First-principles data

Q: What does derived from HSE06, and from the study of a defect (r2SCAN, against HSE06's band edges) give for an interstitial hydrogen atom in BaHfSi₃O₉ (P6̄c2)?
A: The energy of formation of singly positively charged hydrogen with the Fermi energy at the hydrogen donor level is 2.16 eV.

Task: estimate the derived from HSE06, and from the study of a defect (r2SCAN, against HSE06's band edges) result for an interstitial hydrogen atom in Mg₄Zn₃O₇ (P6₃).
Answer: energy of formation of singly positively charged hydrogen with the Fermi energy at the hydrogen donor level 2.46 eV

Task: estimate the derived from HSE06, and from a hydrogen-like model (on r2SCAN's band mass), and from the study of a defect (r2SCAN, against HSE06's band edges) result for an interstitial hydrogen atom in bixbyite indium sesquioxide (Ia3̄).
Answer: energy of formation of singly positively charged hydrogen with the Fermi energy at the hydrogen donor level 0.81 eV

Q: What does derived from HSE06, and from the study of a defect (r2SCAN, against HSE06's band edges) give for an interstitial hydrogen atom in Cs₃TaO₄ (Pnma)?
A: The energy of formation of singly positively charged hydrogen with the Fermi energy at the hydrogen donor level is 1.46 eV.

Task: estimate the derived from HSE06, and from the study of a defect (r2SCAN, against HSE06's band edges) result for interstitial H in BaGe3O7 (P21).
Answer: energy of formation of singly positively charged hydrogen with the Fermi energy at the hydrogen donor level 1.20 eV